Relaxed structures from a DFT study of a regular Si-N bond near the interface of Si3N4 on the polar faces of Al0.25Ga0.75N

They can include metastable forms and reference structures, such as a clean host or a free molecule. Learned potentials proposed many of the starting structures, and made any amorphous part.

A reaction's end (Al20Ga55H23N146OSi50), relaxed in r2SCAN:
295
Lattice="11.4786 0 0 -0.4415 11.4701 0 -0.3003 -0.2072 23.7841" pbc="T T T"
H 7.474 10.328 0.047
N 0.075 6.639 0.544
N 9.211 4.446 0.686
N 10.188 1.233 0.823
N 7.051 2.004 0.822
N 0.757 3.503 0.841
N 6.177 5.075 0.807
N 4.343 11.09 0.806
N 1.687 0.493 0.941
N 3.145 5.794 0.902
N 8.356 7.415 0.939
N 5.276 8.056 0.927
N 2.155 8.923 0.852
N 10.597 9.731 0.865
N 4.014 2.726 0.981
N 7.522 10.439 1.049
Ga 8.821 2.478 1.3
Ga 10.191 7.898 1.349
Ga 6.594 0.296 1.443
Ga 2.614 4.082 1.447
Ga 10.984 4.879 1.416
Ga 1.834 7.052 1.362
Al 0.878 10.238 1.425
Al 9.286 11.023 1.441
Ga 3.426 0.915 1.493
Al 0.379 1.694 1.482
Ga 5.836 3.239 1.516
Ga 7.914 5.617 1.488
Al 4.804 6.277 1.458
Ga 3.938 9.342 1.517
Ga 7.022 8.656 1.562
N 8.811 2.544 3.337
N 11.001 4.851 3.33
N 10.149 7.858 3.311
N 0.902 10.108 3.335
N 9.254 10.926 3.343
N 6.566 0.219 3.397
N 3.527 0.963 3.428
N 0.419 1.764 3.374
N 5.725 3.346 3.442
N 2.611 4.069 3.403
N 7.871 5.575 3.405
N 4.852 6.336 3.38
N 1.776 7.12 3.365
N 3.93 9.332 3.438
N 6.976 8.622 3.472
Al 3.074 5.836 3.938
Ga 1.731 0.457 3.988
Ga 10.125 1.258 3.979
Ga 7.045 2.019 3.993
Ga 3.943 2.773 4.005
Ga 0.848 3.538 4.003
Ga 9.236 4.303 3.993
Al 6.132 5.087 4.012
Ga 0.005 6.616 3.999
Ga 8.375 7.369 3.999
Al 5.246 8.086 4.027
Al 2.169 8.868 4.001
Ga 10.591 9.658 3.969
Ga 7.481 10.437 4.014
Ga 4.387 11.152 4.059
N 1.727 0.463 5.942
N 10.125 1.237 5.938
N 3.921 2.761 5.949
N 9.282 4.315 5.94
N 6.136 5.062 5.891
N 3.025 5.849 5.861
N 8.367 7.375 5.934
N 5.216 8.135 5.906
N 2.19 8.857 5.905
N 10.575 9.656 5.916
N 7.012 1.959 5.953
N 0.806 3.557 5.953
N -0.001 6.565 5.952
N 7.442 10.46 5.961
N 4.396 11.134 6.008
Ga 8.789 2.508 6.54
Ga 2.598 4.059 6.546
Al 11.012 4.813 6.545
Ga 7.904 5.573 6.519
Ga 4.796 6.33 6.535
Al 1.747 7.101 6.502
Ga 6.999 8.648 6.525
Al 3.918 9.37 6.535
Al 6.57 0.215 6.564
Ga 3.487 0.974 6.588
Ga 0.412 1.747 6.584
Ga 5.695 3.271 6.552
Ga 10.145 7.879 6.551
Ga 0.864 10.147 6.581
Ga 9.239 10.921 6.561
N 11.014 4.794 8.437
N 7.844 5.56 8.45
N 1.744 7.096 8.389
N 3.939 9.329 8.422
N 6.55 0.213 8.461
N 3.444 1.006 8.548
N 8.774 2.505 8.48
N 5.646 3.288 8.508
N 2.631 4.008 8.503
N 4.842 6.318 8.49
N 10.126 7.912 8.49
N 6.96 8.624 8.464
N 0.869 10.193 8.549
N 9.23 10.913 8.512
N 0.439 1.702 8.555
Ga 9.217 4.317 9.033
Ga -0.02 6.605 9.038
Ga 8.332 7.364 9.026
Al 5.236 8.091 9.04
Ga 10.105 1.235 9.119
Ga 6.991 1.998 9.101
Al 3.918 2.76 9.12
Ga 0.861 3.519 9.147
Al 6.123 5.035 9.059
Ga 3.037 5.816 9.1
Ga 2.174 8.853 9.12
Ga 7.444 10.406 9.093
Ga 4.323 11.132 9.079
Al 1.74 0.457 9.187
Ga 10.578 9.694 9.203
N 6.138 4.997 10.949
N 8.351 7.383 10.933
N 5.216 8.082 10.923
N 3.913 2.763 11.018
N 9.201 4.314 10.951
N 2.973 5.837 11.045
N -0.011 6.639 10.957
N 7.435 10.404 11.049
N 4.264 11.041 11.017
N 1.704 0.456 11.117
N 10.075 1.292 11.062
N 7.038 1.971 11.069
N 0.826 3.492 11.145
N 2.19 8.793 11.079
N 10.57 9.754 11.218
Ga 10.97 4.862 11.524
Ga 6.47 0.157 11.592
Al 8.784 2.577 11.557
Ga 5.681 3.23 11.643
Ga 7.867 5.62 11.579
Ga 4.791 6.265 11.558
Ga 10.105 7.901 11.605
Ga 6.985 8.594 11.566
Al 3.933 9.259 11.615
Ga 3.495 0.969 11.718
Al 0.356 1.705 11.657
Al 1.675 7.063 11.675
Ga 2.611 4.055 11.789
Ga 9.132 11.02 11.755
Ga 0.959 10.108 11.857
H 0.215 1.509 13.232
H 3.806 1.153 13.307
N 6.068 -0.029 13.417
N 8.891 2.947 13.356
N 10.776 5.188 13.446
N 8.061 5.768 13.495
N 5.01 6.091 13.453
N 1.386 7.133 13.544
N 9.984 7.809 13.495
N 6.967 8.277 13.451
N 4.061 8.662 13.554
N 5.571 3.137 13.732
N 2.955 4.269 13.659
N 8.984 -0.021 13.777
N 1.638 9.813 13.772
H -0.03 4.525 13.863
Si 9.124 4.554 13.92
H 4.259 9.598 13.947
H 6.544 3.375 13.959
Si 8.382 7.41 13.996
Si 5.481 7.6 14.037
Si -0.224 6.826 14.101
H 0.454 2.663 14.241
Si 4.555 4.646 14.218
Si 2.391 8.313 14.305
H 9.301 10.961 14.312
Si 5.556 1.319 14.418
Si 8.795 1.708 14.512
Si 6.928 11.162 14.482
N 0.556 3.377 14.977
Si 0.949 10.588 15.046
N 7.228 1.367 15.127
Si 2.17 3.895 15.115
N 1.554 0.794 15.313
N 10.707 10.607 15.372
N 10.1 1.818 15.64
N 9.179 4.288 15.588
N 3.357 2.738 15.716
N 5.652 7.634 15.749
N 8.434 7.847 15.701
N 4.623 0.45 15.762
N -0.398 6.77 15.848
N 6.557 10.16 15.792
Si -0.101 0.78 15.957
Si 10.609 3.429 15.977
N 4.694 4.835 15.956
N 2.784 8.023 16.003
Si 3.008 1.178 16.147
H 9.041 5.092 16.187
N 1.941 5.246 16.239
Si 6.995 8.562 16.286
Si 9.787 7.564 16.708
N 1.276 10.025 16.709
Si 4.518 3.346 16.846
Si 4.344 7.918 16.754
Si 5.216 10.852 16.764
H 6.367 2.032 16.912
Si 0.485 5.736 16.982
Si -0.396 10.18 17.018
Si 3.423 5.39 17.061
N 11.062 4.201 17.415
Si 2.471 9.149 17.442
N 4.2 9.566 17.388
N 5.667 2.362 17.583
N -0.205 0.308 17.656
H 6.761 6.074 17.671
N 10.303 8.902 17.709
N 2.567 1.357 17.805
N 9.365 6.428 17.906
N 6.764 0.103 18.017
H 8.566 2.277 18.016
N 4.018 6.7 17.968
N 6.984 8.722 17.998
N 3.467 4 18.066
H 2.006 0.611 18.185
N 0.578 6.714 18.435
N 9.424 2.228 18.558
Si 7.882 6.03 18.619
Si 7.274 10.32 18.677
Si 2.678 2.728 18.834
Si 9.956 3.884 18.773
Si 10.13 0.703 18.868
Si 5.886 1.286 19.019
N 8.302 4.463 19.146
N 8.889 10.636 19.142
Si 10.526 6.486 19.196
N 2.063 8.835 19.191
Si 10.068 9.298 19.396
Si 6.446 8.12 19.59
Si 4.237 6.273 19.691
Si 1.568 7.243 19.791
N 4.929 -0.019 19.854
N 1.297 2.993 19.894
N 10.847 4.918 19.869
N 3.807 2.335 20.042
N 5.399 4.921 20.019
N 2.517 5.831 20.149
N 7.478 6.879 20.091
N 9.879 7.778 20.115
N 6.423 2.496 20.212
N 4.846 7.928 20.157
N 6.604 9.764 20.166
Si 7.111 4.078 20.279
N 2.08 0.327 20.385
N 10.734 1.009 20.428
N -0.089 9.91 20.383
Si 1.672 10.06 20.428
Si 1.017 4.619 20.452
Si 4.941 3.378 20.63
Si 3.709 0.774 20.711
Si 0.855 1.486 20.685
Si 4.761 9.777 20.67
H -0.488 10.741 20.816
Si 8.691 7.392 21.301
N 0.67 7.337 21.404
H 0.088 8.175 21.356
N 3.113 9.923 21.543
Si 7.277 10.12 21.755
N 8.527 0.262 22.036
Si 9.98 1.317 22.014
N 7.382 4.416 21.996
N 8.202 8.762 22.15
N 0.642 4.741 22.161
N 9.543 6.074 22.216
N 9.953 3.068 22.322
N 4.804 3.636 22.326
N 5.539 10.2 22.262
N 4.006 0.955 22.4
N 0.397 1.543 22.416
H 5.51 6.204 22.441
H 2.437 4.083 22.544
Si -0.188 6.223 22.517
H 7.844 0.792 22.594
O 2.346 3.112 22.598
Si 8.938 4.444 22.688
Si 5.9 4.834 22.835
Si 4.058 10.84 22.844
Si 0.186 3.235 22.91
H 0.954 0.966 23.11
Si 3.817 2.49 23.068
H 1.935 8.706 23.615
H 10.2 9.533 23.628
H 8 7.348 23.71
H 5.009 7.912 23.691

A reaction's end (Al20Ga55H23N146OSi50), relaxed in r2SCAN:
295
Lattice="11.4786 0 0 -0.4415 11.4701 0 -0.3003 -0.2072 23.7841" pbc="T T T"
H 7.298 10.281 0.019
N 10.2 1.201 0.473
N 0.051 6.632 0.534
N 9.18 4.406 0.679
N 6.993 1.974 0.781
N 3.838 2.704 0.835
N 0.756 3.52 0.838
N 6.097 5.018 0.777
N 10.567 9.682 0.825
N 4.306 11.066 0.769
N 1.638 0.416 0.945
N 8.318 7.367 0.925
N 2.118 8.901 0.891
N 3.102 5.778 0.997
N 5.276 8.034 0.98
N 7.477 10.416 1.004
Ga 8.743 2.495 1.243
Ga 10.151 7.857 1.334
Al 9.254 10.968 1.314
Ga 6.542 0.267 1.417
Ga 3.364 0.883 1.437
Al 0.407 1.678 1.354
Ga 5.693 3.182 1.403
Ga 10.957 4.872 1.4
Ga 1.801 7.043 1.389
Al 0.84 10.191 1.429
Ga 2.581 4.073 1.48
Ga 7.841 5.571 1.451
Al 4.769 6.263 1.473
Ga 3.912 9.312 1.507
Ga 7.005 8.627 1.563
N 9.231 10.936 3.233
N 0.36 1.752 3.271
N 8.793 2.511 3.251
N 10.969 4.842 3.312
N 10.109 7.839 3.295
N 0.861 10.078 3.336
N 6.531 0.2 3.367
N 3.495 0.947 3.384
N 5.666 3.314 3.361
N 2.577 4.039 3.423
N 7.83 5.543 3.373
N 4.829 6.317 3.394
N 1.738 7.106 3.386
N 3.902 9.318 3.436
N 6.961 8.611 3.47
Ga 1.687 0.445 3.925
Ga 10.1 1.239 3.942
Ga 7.001 2.006 3.931
Al 3.045 5.819 3.928
Ga 10.549 9.647 3.935
Ga 3.908 2.743 3.996
Ga 0.804 3.512 3.973
Ga 9.206 4.282 3.952
Al 6.092 5.049 3.982
Ga -0.029 6.605 3.997
Ga 8.341 7.338 3.984
Al 5.222 8.072 4.019
Al 2.14 8.854 4.001
Ga 7.46 10.432 3.974
Ga 4.349 11.137 4.037
N 1.696 0.459 5.897
N 10.1 1.224 5.895
N 6.991 1.953 5.903
N 3.899 2.745 5.937
N 0.775 3.54 5.927
N 9.256 4.295 5.902
N 6.112 5.036 5.866
N 3 5.838 5.856
N -0.03 6.554 5.947
N 8.341 7.355 5.919
N 5.195 8.125 5.899
N 2.165 8.849 5.903
N 10.537 9.649 5.886
N 7.425 10.454 5.926
N 4.372 11.127 5.989
Al 6.55 0.21 6.534
Ga 8.764 2.495 6.513
Ga 5.673 3.253 6.537
Ga 2.572 4.046 6.525
Al 10.984 4.798 6.526
Ga 7.877 5.552 6.5
Ga 4.776 6.314 6.518
Al 1.724 7.091 6.493
Ga 10.117 7.87 6.536
Ga 6.98 8.64 6.505
Al 3.896 9.362 6.524
Ga 9.213 10.914 6.545
Ga 3.456 0.959 6.567
Ga 0.386 1.734 6.562
Ga 0.834 10.143 6.551
N 6.538 0.214 8.438
N 10.993 4.788 8.421
N 7.829 5.551 8.435
N 1.727 7.093 8.383
N 6.947 8.623 8.449
N 3.923 9.327 8.414
N 3.423 0.999 8.529
N 0.419 1.697 8.533
N 8.759 2.499 8.456
N 5.633 3.28 8.495
N 2.612 4.003 8.487
N 4.829 6.312 8.478
N 10.108 7.909 8.476
N 0.848 10.19 8.525
N 9.214 10.913 8.496
Ga 9.2 4.309 9.03
Ga -0.037 6.6 9.027
Ga 8.316 7.358 9.014
Al 5.223 8.088 9.027
Ga 10.089 1.233 9.112
Ga 6.982 1.996 9.093
Al 3.9 2.754 9.104
Ga 0.843 3.514 9.134
Al 6.108 5.03 9.05
Ga 3.022 5.812 9.089
Ga 2.155 8.855 9.111
Ga 7.429 10.406 9.083
Ga 4.31 11.132 9.065
Al 1.719 0.452 9.172
Ga 10.561 9.692 9.19
N 6.128 5.001 10.944
N -0.018 6.641 10.949
N 8.342 7.381 10.922
N 5.21 8.087 10.914
N 3.902 2.764 11.004
N 9.193 4.312 10.952
N 2.964 5.841 11.036
N 7.431 10.411 11.045
N 4.261 11.048 11.005
N 1.688 0.455 11.098
N 10.068 1.295 11.056
N 7.039 1.98 11.065
N 0.817 3.494 11.134
N 2.179 8.805 11.079
N 10.558 9.755 11.208
Ga 10.966 4.866 11.525
Ga 6.464 0.166 11.586
Al 8.786 2.578 11.578
Ga 5.67 3.23 11.629
Ga 7.859 5.62 11.579
Ga 4.782 6.273 11.552
Ga 10.097 7.901 11.597
Ga 6.982 8.596 11.559
Al 3.927 9.267 11.603
Ga 3.478 0.969 11.71
Al 0.351 1.706 11.656
Al 1.669 7.07 11.673
Ga 2.602 4.057 11.779
Ga 9.13 11.025 11.755
Ga 0.943 10.117 11.865
H 0.224 1.508 13.233
H 3.739 1.133 13.291
N 6.087 0.007 13.416
N 8.939 2.947 13.384
N 6.974 8.285 13.446
N 10.788 5.204 13.45
N 8.069 5.773 13.495
N 5.002 6.113 13.45
N 1.389 7.154 13.545
N 9.987 7.821 13.49
N 4.054 8.696 13.552
N 5.57 3.147 13.723
N 2.946 4.278 13.653
N 9.016 0 13.8
N 1.571 9.836 13.81
H 6.542 3.397 13.943
H -0.022 4.538 13.87
Si 9.142 4.568 13.931
H 4.258 9.631 13.945
Si 8.39 7.418 13.999
Si 5.484 7.622 14.038
Si -0.22 6.844 14.109
Si 4.549 4.66 14.206
H 0.434 2.652 14.287
Si 2.378 8.348 14.309
Si 5.592 1.345 14.435
H 9.315 10.975 14.352
Si 6.95 11.188 14.478
Si 8.83 1.724 14.562
N 0.543 3.389 14.998
N 7.25 1.389 15.137
Si 2.164 3.899 15.113
Si 0.89 10.61 15.101
N 1.52 0.812 15.372
N 10.664 10.654 15.525
N 9.192 4.322 15.599
N 3.363 2.743 15.703
N 8.459 7.862 15.705
N 4.65 0.468 15.764
N 10.085 1.837 15.768
N 5.685 7.659 15.751
N 6.581 10.182 15.781
N 4.7 4.843 15.938
N -0.394 6.793 15.86
Si 10.606 3.458 16.021
N 2.801 8.05 15.999
Si -0.106 0.813 16.13
Si 3.017 1.182 16.139
H 9.034 5.116 16.205
N 1.939 5.255 16.238
Si 7.032 8.595 16.286
Si 9.797 7.588 16.742
Si 4.366 7.933 16.74
N 1.278 10.028 16.741
Si 4.531 3.353 16.832
Si 5.262 10.87 16.768
H 6.415 2.073 16.908
Si 3.432 5.399 17.044
Si 0.485 5.75 16.991
Si -0.372 10.203 17.144
Si 2.504 9.17 17.436
N 4.239 9.581 17.377
N 11.063 4.211 17.462
N 5.693 2.376 17.57
H 6.796 6.052 17.688
N 2.592 1.358 17.789
N 10.294 8.92 17.785
N -0.148 0.321 17.856
N 9.384 6.437 17.934
N 4.042 6.707 17.942
N 6.853 0.131 18.02
N 3.485 4.012 18.048
N 7.09 8.779 17.998
H 2.024 0.625 18.188
N 0.586 6.745 18.425
H 8.749 2.134 18.481
Si 7.914 5.994 18.643
Si 7.374 10.372 18.721
Si 2.659 2.743 18.788
Si 10.05 3.888 18.899
Si 5.921 1.29 18.994
N 9.635 2.208 18.976
N 8.344 4.43 19.186
Si 10.55 6.515 19.219
N 2.092 8.851 19.171
Si 10.361 0.69 19.273
N 8.976 10.68 19.354
Si 10.1 9.301 19.486
Si 6.504 8.138 19.558
Si 4.276 6.293 19.661
N 4.973 -0.04 19.794
N 1.276 3.032 19.811
Si 1.582 7.269 19.759
N 10.912 4.981 19.928
N 3.784 2.329 19.994
N 5.419 4.917 20.014
N 2.551 5.869 20.116
N 7.488 6.868 20.096
N 4.892 7.949 20.085
N 6.383 2.486 20.22
N 9.883 7.778 20.161
N 6.641 9.77 20.161
Si 7.11 4.043 20.294
N 2.138 0.328 20.357
N -0.035 9.895 20.438
Si 1.706 10.076 20.409
Si 1.104 4.655 20.456
Si 3.77 0.762 20.642
Si 4.884 3.389 20.61
Si 4.796 9.768 20.626
Si 1.123 1.605 20.905
N 10.985 0.94 20.995
H -0.396 10.703 20.962
Si 8.684 7.381 21.319
H 0.143 8.235 21.345
N 0.677 7.367 21.381
N 3.134 9.879 21.501
Si 7.259 10.107 21.765
N 8.367 0.294 22.012
N 7.362 4.294 22.031
H 3.201 8.064 22.011
N 0.78 4.842 22.178
N 9.539 6.035 22.213
N 8.202 8.758 22.169
N 5.526 10.163 22.24
N 4.069 0.942 22.323
N 4.511 3.66 22.272
H 2.904 6.561 22.345
H 7.566 0.835 22.363
Si 9.81 1.261 22.375
N 1.673 2.306 22.389
N 10.123 3.042 22.378
H 5.562 6.136 22.393
Si -0.175 6.249 22.496
O 3.396 7.338 22.631
Si 8.964 4.402 22.688
Si 5.789 4.747 22.807
Si 4.052 10.831 22.806
Si 3.428 2.416 22.898
Si 0.379 3.358 22.9
H 10.224 9.455 23.585
H 7.95 7.317 23.699
H 4.928 7.822 23.742
H 1.921 8.632 23.66

A reaction's end (Al20Ga55H23N146OSi50), relaxed in r2SCAN:
295
Lattice="11.4786 0 0 -0.4415 11.4701 0 -0.3003 -0.2072 23.7841" pbc="T T T"
H 7.49 10.327 0.048
N 0.066 6.634 0.545
N 9.211 4.433 0.673
N 7.048 2.005 0.822
N 6.157 5.07 0.795
N 4.343 11.099 0.799
N 10.173 1.229 0.944
N 0.782 3.494 0.86
N 3.126 5.81 0.853
N 8.34 7.406 0.928
N 5.266 8.064 0.912
N 2.15 8.927 0.851
N 10.585 9.725 0.876
N 1.679 0.482 0.958
N 3.988 2.742 0.956
N 7.519 10.436 1.051
Ga 8.816 2.476 1.305
Ga 10.171 7.892 1.342
Ga 6.595 0.298 1.436
Ga 10.977 4.846 1.386
Ga 1.755 7.105 1.398
Al 0.86 10.24 1.433
Ga 3.42 0.919 1.474
Al 0.372 1.688 1.49
Ga 5.81 3.223 1.483
Ga 2.589 4.011 1.468
Ga 7.916 5.599 1.466
Al 4.858 6.296 1.46
Ga 3.935 9.362 1.508
Al 9.278 11.019 1.471
Ga 7.023 8.66 1.556
N 10.996 4.845 3.315
N 10.143 7.85 3.307
N 0.895 10.097 3.341
N 6.562 0.215 3.394
N 3.525 0.968 3.417
N 0.43 1.768 3.388
N 8.796 2.549 3.352
N 5.712 3.343 3.421
N 2.615 4.096 3.395
N 7.857 5.574 3.389
N 4.819 6.329 3.352
N 1.783 7.107 3.352
N 3.923 9.333 3.429
N 9.244 10.907 3.369
N 6.964 8.614 3.465
Ga 1.73 0.455 3.985
Ga 10.12 1.257 3.96
Ga 7.036 2.02 3.987
Ga 3.943 2.772 4.003
Ga 0.839 3.541 4.004
Ga 9.228 4.303 3.988
Al 6.125 5.076 3.996
Al 3.067 5.836 3.983
Ga -0.012 6.602 3.994
Ga 8.365 7.362 3.992
Al 5.236 8.089 4.02
Al 2.167 8.871 4.003
Ga 10.584 9.649 3.978
Ga 7.471 10.433 4.02
Ga 4.383 11.159 4.053
N 1.726 0.458 5.94
N 10.121 1.236 5.93
N 7.002 1.96 5.95
N 3.913 2.763 5.943
N 9.278 4.319 5.937
N 6.126 5.064 5.875
N 3.021 5.85 5.876
N -0.001 6.564 5.943
N 8.361 7.373 5.927
N 5.21 8.13 5.896
N 2.187 8.85 5.901
N 10.572 9.651 5.921
N 0.806 3.561 5.95
N 7.434 10.457 5.963
N 4.39 11.133 6.002
Ga 8.785 2.506 6.53
Ga 5.689 3.271 6.549
Al 11.008 4.812 6.544
Ga 7.897 5.572 6.514
Ga 4.798 6.33 6.543
Al 1.739 7.102 6.511
Ga 6.995 8.645 6.523
Al 3.914 9.369 6.532
Al 6.564 0.216 6.563
Ga 3.483 0.972 6.587
Ga 0.406 1.744 6.576
Ga 2.592 4.053 6.556
Ga 10.139 7.876 6.55
Ga 0.86 10.145 6.581
Ga 9.235 10.922 6.556
N 11.012 4.794 8.433
N 7.838 5.559 8.444
N 1.74 7.095 8.391
N 3.938 9.328 8.418
N 6.545 0.213 8.457
N 3.442 1.006 8.544
N 0.436 1.703 8.547
N 8.77 2.505 8.472
N 5.642 3.29 8.503
N 2.629 4.008 8.505
N 4.84 6.318 8.491
N 10.122 7.908 8.487
N 6.956 8.622 8.46
N 0.868 10.191 8.546
N 9.227 10.912 8.508
Ga 9.213 4.317 9.028
Ga -0.025 6.604 9.041
Ga 8.328 7.361 9.025
Al 5.235 8.092 9.042
Ga 10.102 1.235 9.114
Ga 6.989 1.999 9.097
Al 3.916 2.759 9.122
Ga 0.856 3.518 9.148
Al 6.121 5.034 9.061
Ga 3.035 5.816 9.104
Ga 2.173 8.853 9.121
Ga 7.441 10.407 9.09
Ga 4.321 11.131 9.08
Al 1.736 0.458 9.184
Ga 10.574 9.693 9.2
N 9.2 4.317 10.944
N 6.138 4.997 10.949
N 8.35 7.382 10.93
N 5.216 8.082 10.921
N 3.912 2.763 11.017
N 2.974 5.837 11.044
N -0.011 6.639 10.957
N 7.433 10.406 11.045
N 4.262 11.041 11.015
N 1.7 0.455 11.11
N 10.073 1.294 11.055
N 7.036 1.973 11.063
N 0.826 3.493 11.142
N 2.192 8.792 11.074
N 10.568 9.754 11.213
Ga 10.969 4.862 11.525
Ga 6.468 0.16 11.592
Al 8.782 2.58 11.552
Ga 5.68 3.229 11.644
Ga 7.867 5.619 11.581
Ga 4.792 6.266 11.56
Ga 10.104 7.901 11.604
Ga 6.986 8.595 11.565
Al 3.933 9.259 11.616
Ga 3.489 0.968 11.722
Al 0.354 1.705 11.655
Al 1.676 7.063 11.675
Ga 2.612 4.055 11.791
Ga 9.13 11.022 11.752
Ga 0.96 10.107 11.852
H 0.211 1.518 13.229
H 3.774 1.147 13.302
N 8.888 2.954 13.348
N 6.073 -0.015 13.418
N 10.779 5.188 13.445
N 6.975 8.281 13.448
N 8.066 5.77 13.496
N 5.019 6.094 13.451
N 1.391 7.133 13.542
N 9.988 7.809 13.492
N 4.071 8.663 13.55
N 5.576 3.139 13.732
N 2.961 4.276 13.658
N 8.988 -0.018 13.765
N 1.656 9.812 13.755
H -0.026 4.527 13.864
Si 9.128 4.555 13.922
H 4.263 9.599 13.945
H 6.55 3.38 13.952
Si 8.388 7.412 13.998
Si 5.49 7.603 14.037
Si -0.22 6.826 14.102
H 0.465 2.676 14.242
Si 4.561 4.651 14.219
Si 2.4 8.311 14.3
H 9.31 10.965 14.296
Si 5.576 1.331 14.43
Si 8.805 1.713 14.502
Si 6.936 11.167 14.479
N 0.566 3.385 14.981
Si 0.969 10.591 15.027
N 7.244 1.373 15.127
Si 2.179 3.907 15.117
N 1.574 0.797 15.286
N 10.724 10.608 15.334
N 10.116 1.825 15.614
N 9.186 4.288 15.59
N 3.366 2.75 15.716
N 5.662 7.643 15.746
N 8.439 7.848 15.701
N 4.635 0.466 15.761
N -0.393 6.771 15.845
N 6.567 10.168 15.79
Si -0.085 0.784 15.917
Si 10.618 3.433 15.984
N 4.703 4.845 15.955
N 2.793 8.028 15.998
Si 3.014 1.189 16.139
H 9.042 5.09 16.19
N 1.952 5.259 16.236
Si 7.003 8.57 16.286
Si 9.793 7.563 16.709
N 1.283 10.029 16.69
Si 4.524 3.358 16.849
Si 4.353 7.929 16.75
Si 5.226 10.865 16.765
H 6.38 2.05 16.922
Si 0.497 5.744 16.983
Si -0.392 10.184 16.986
Si 3.432 5.403 17.062
N 11.077 4.211 17.418
Si 2.478 9.161 17.434
N 4.205 9.578 17.377
N -0.198 0.314 17.608
N 5.676 2.38 17.588
H 6.78 6.071 17.684
N 10.31 8.912 17.692
N 2.555 1.37 17.791
N 9.379 6.431 17.913
N 6.763 0.119 18.015
H 8.563 2.323 17.971
N 4.033 6.713 17.965
N 6.991 8.736 17.995
N 3.47 4.012 18.066
H 1.997 0.622 18.173
N 0.593 6.734 18.427
N 9.423 2.25 18.505
Si 7.899 6.033 18.636
Si 7.282 10.339 18.67
Si 10.135 0.725 18.805
Si 2.682 2.735 18.83
Si 9.981 3.895 18.788
Si 5.874 1.301 19.027
N 8.902 10.656 19.111
N 8.325 4.475 19.18
Si 10.548 6.495 19.201
N 2.075 8.852 19.186
Si 10.079 9.316 19.381
Si 6.464 8.137 19.589
Si 4.252 6.292 19.69
Si 1.58 7.261 19.785
N 4.938 -0.027 19.851
N 1.329 3.008 19.916
N 10.891 4.933 19.875
N 3.841 2.321 20
N 5.409 4.934 20.021
N 7.489 6.896 20.097
N 9.892 7.796 20.108
N 6.419 2.506 20.229
N 2.542 5.863 20.152
N 4.863 7.945 20.155
N 6.626 9.78 20.164
N 10.755 1.053 20.339
Si 7.113 4.079 20.29
N 2.099 0.336 20.385
N -0.08 9.931 20.368
Si 1.686 10.072 20.425
Si 1.07 4.636 20.488
Si 4.926 3.395 20.632
Si 3.728 0.778 20.712
Si 0.868 1.485 20.684
Si 4.777 9.784 20.672
H -0.48 10.764 20.794
Si 8.706 7.411 21.3
N 0.675 7.357 21.405
H 0.094 8.195 21.354
N 3.127 9.927 21.548
Si 7.302 10.147 21.749
Si 9.984 1.382 21.9
N 8.557 0.291 22.014
N 7.366 4.41 22.012
N 0.691 4.781 22.184
N 9.54 6.078 22.211
N 8.224 8.784 22.152
N 9.988 3.086 22.275
N 4.693 3.679 22.316
N 5.56 10.21 22.264
N 4.051 0.98 22.388
N 0.298 1.446 22.406
H 5.486 6.205 22.448
H 7.866 0.837 22.544
Si -0.195 6.219 22.497
O 2.163 2.907 22.63
Si 8.959 4.418 22.663
Si 5.868 4.82 22.816
Si 4.078 10.867 22.832
Si 0.472 3.192 22.894
Si 3.664 2.514 23.02
H 0.844 0.841 23.069
H 2.77 5.549 23.614
H 1.915 8.717 23.612
H 10.176 9.542 23.639
H 7.991 7.34 23.698
H 5.016 7.935 23.677
